GaCaO (space group P4/nmm, No. 129), on the lattice of CaGaN
functional: DFT-LDA
density of states N(E) averaged over approximately E$_F$ ± 0.2 eV: 0.262 states/eV per atom